formula & symmetry & system & method & result \\
\hline
Zn$_2$CuSr$_2$Sb$_3$ & P6$_3$/mmc & magnesium substituting for copper, substitution level 1/6 & PBEsol+U & calculated ε(lowest unoccupied) − ε(highest occupied) 0.000 eV \\
Ta$_2$CuO$_6$ & Imm2 & cobalt substituting for copper, substitution level 1/4 & PBE0 & calculated ε(lowest unoccupied) − ε(highest occupied) 3.441 eV; M$_{tot}$ per cell 6 Bohr magnetons; largest atomic spin magnetic moment 2.651 Bohr magnetons \\
H$_2$CuSeO$_5$ & P-1 & - & DD-r2SCANH & calculated ε(lowest unoccupied) − ε(highest occupied) 4.958 eV; largest atomic spin magnetic moment 0.826 Bohr magnetons \\
TiGeTe$_4$ & Cmc2$_1$ & phosphorus substituting for tellurium (site 4 of 4), substitution level 1/24 & rev-vdW-DF2 & calculated ε(lowest unoccupied) − ε(highest occupied) 0.000 eV \\
NbTaAsP & Pc & zirconium substituting for tantalum (site 1 of 2), substitution level 1/8 & HSE06 hybrid DFT & calculated ε(lowest unoccupied) − ε(highest occupied) 0.000 eV \\
cubic ZrBaO$_3$ & Pm-3m & silicon substituting for oxygen, Si doping level: 8.33% & evGW@r2SCAN & calculated ε(lowest unoccupied) − ε(highest occupied) 1.892 eV \\
t-VLaO$_4$ & - & strontium substituting for vanadium, substitution level 1/6 & HSE06 hybrid DFT & calculated ε(lowest unoccupied) − ε(highest occupied) 1.940 eV; M$_{tot}$ per cell 3 Bohr magnetons; largest atomic spin magnetic moment 0.934 Bohr magnetons \\
SnSi6 & C2/m & neutral Si interstitial, 42-atom cell & HSE06 hybrid DFT & calculated ε(lowest unoccupied) − ε(highest occupied) 0.000 eV \\